{"formula": "free-standing (100) slab of cubic (Fm-3m) ZrO₂ with 6 cation layers", "case": "2 H₂O(ads) per side per cell, cell area 26 Å²", "xc": "LDA on r2SCAN+rVV10 geometries", "remark": "not checked against measurements", "E_rel of the parent crystal (reference: bulk monoclinic P21/c) [meV per cation]": 94.9}
{"formula": "monoclinic HfO₂", "case": "O-site F complexed with Hf-site Si, charge 0, spin 1/2, on the O site with 3 Hf at a mean 2.08 Å, about C1 symmetry, nucleus: O with 3 Hf at 2.08 to 2.18 Å, 2.44 Å from the atom with the most spin", "xc": "DD-PBE0 on HSE06 geometries", "isotropic part of the ¹⁷O hyperfine tensor [MHz]": -63.4, "A_dip(¹⁷O) (A∥ = A_iso + 2A_dip) [MHz]": -6.80, "¹⁷O NQCC [MHz]": 0.55, "Voronoi spin population of the atom [electrons]": 0.061}
{"formula": "clean AlN(0001)-2×2 with Al adatoms", "case": "reaction PH3(g) → PH2* + H* (dissociative adsorption; PH2 goes to the Al rest atom and H to the Al adatom) at an adatom and the nearest rest atom (bare Al and bare Al), 1.00 nm² cell", "xc": "r2SCAN+rVV10", "ZPVE correction to ΔE‡ referenced to the adsorbed reactants [eV]": -0.13, "zero-point vibrational energy (ZPVE) correction to the transition state energy with respect to the isolated reactants [eV]": -0.03, "ΔZPE of adsorption prior to reaction [eV]": 0.11}
{"formula": "gas-phase dissociative ionization e⁻ + Te(NH2)(OtBu) → Te(OtBu) + NH2⁺ + 2 e⁻", "xc": "B2GP-PLYP-D3(BJ)//ωB97X-D3(BJ)", "remark": "not checked against measurements", "thermochemical threshold Eth(0 K) [eV]": 13.43}
{"formula": "β-Ga₂O₃", "sg": "C2/m", "case": "Ga-site Ca complexed with the Li interstitial, charge +1, spin 1/2, on the Ga site with 6 O at a mean 2.00 Å, about C1 symmetry, nucleus: Ca with 6 O at 2.14 to 2.31 Å, part of the defect, 2.31 Å from the atom with the most spin", "xc": "r2SCAN on HSE06 geometries", "CQ(⁴³Ca) [MHz]": -3.76, "Voronoi spin population of the atom [electrons]": -0.003}
{"formula": "the reaction Si2H6* → SiH3SiH2* + H* on Ni-terminated δ-Ni2Si(100) (axes b < a < c) precovered with 5.7 CO per nm²", "case": "1.05 nm² cell", "xc": "harmonic transition-state theory on RPBE//rev-vdW-DF2", "remark": "an adsorbate has partly split; it may split as it lands", "log10 of the forward rate constant in s⁻¹ at 200 °C": 12.0, "log10 of the forward rate constant in s⁻¹ at 300 °C": 12.2, "log10 of the forward rate constant in s⁻¹ at 400 °C": 12.4}
{"formula": "bare CoSi2(111), ending in a Si-Co-Si trilayer", "case": "ordered monolayer of the amine C6H7N (R-NH2 → RNH2*, R = phenyl), coverage 3.28 molecules nm⁻², 2 per surface cell", "xc": "r2SCAN+rVV10 on rev-vdW-DF2 geometries", "remark": "not checked against measurements; not every molecule is bonded to the surface", "energy change per molecule on reaction of the gas with the uncoated surface (negative if energy is released) [eV]": -1.08}
{"formula": "Si-I", "case": "Bi on a lattice site complexed with Sb on a lattice site, total spin moment of 0 μB in the +2 charge state and 1 μB in the +1 charge state", "xc": "HSE06 hybrid DFT", "remark": "the pair isn't bound at some charges; such values missed their lab check", "Franck–Condon relaxation energy in charge state +2 after a vertical transition from charge state +1 [eV]": 0.03, "Huang–Rhys factor on the q = +2 potential energy surface, starting from the q = +1 structure": 2.2, "effective phonon energy at charge +2, +2/+1 configuration coordinate [meV]": 15, "Franck–Condon relaxation energy in charge state +1 after a vertical transition from charge state +2 [eV]": 0.03, "Huang–Rhys factor on the q = +1 potential energy surface, starting from the q = +2 structure": 2.0, "effective phonon energy at charge +1, +2/+1 configuration coordinate [meV]": 13}
{"formula": "bare Co(0001)", "case": "C atom (bonded to 3 H and C) of intact adsorbed butanal, coverage 1.19 per nm²", "xc": "PBEsol ΔSCF on r2SCAN+rVV10 geometries", "remark": "its lab check passed, but had no case like this; the hole is probably overscreened in this small cell; a charge-transfer final state, so the main line may lie higher", "C 1s core-level binding energy (CLBE, Fermi-level reference, aligned to one measured peak) [eV]": 285.36}
{"formula": "initially clean Ru(10-10) after adsorption of 6.5 N atoms per nm²", "case": "reaction NH3(g) → N(surface) + 3/2 H2(g), surface unit cell of 0.92 nm²", "xc": "RPBE//r2SCAN+rVV10", "remark": "r2SCAN+rVV10 missed its lab check; r2SCAN+rVV10's magnetism here may be an artefact", "mean energy of reaction for building up this coverage from zero [eV]": 0.58}
{"formula": "surface obtained from clean α-Al₂O₃(1-102) by exchanging 6.6 O/nm² for 2 F apiece", "case": "reaction O(surface) + 2 HF(g) → 2 F(surface) + H2O(g), surface unit cell of 1.22 nm²", "xc": "rev-vdW-DF2//r2SCAN+rVV10", "remark": "not checked against measurements; a rebuilt layer, which a real surface needn't reach", "mean energy of reaction for building up this coverage from zero [eV]": -2.02, "avg. reaction energy, initial coverage 4.1 nm⁻², final coverage as stated [eV]": -1.93}
{"formula": "aqueous cleavage of the Si-O bond of Si(OH)2F-OH by HO2⁻ (keeping its O-O bond)", "case": "extra explicit waters: 3, etchant: 1 M, mechanism: associative", "xc": "PBE0-D3(BJ)/SMD//B3LYP-D4", "remark": "this method missed its lab check; the change with temperature is unreliable", "per-bond log10 TST rate (rate in s⁻¹) for 1 M etchant at T = 80 °C": 3.8}